Calculated properties

compound & space group & system & theory & hole eff. mass (directional harmonic avg.) [m0] \\
\hline
HfZrGeSiO$_8$ & P2 & 2/2 superlattice & r2SCAN & 1.542 \\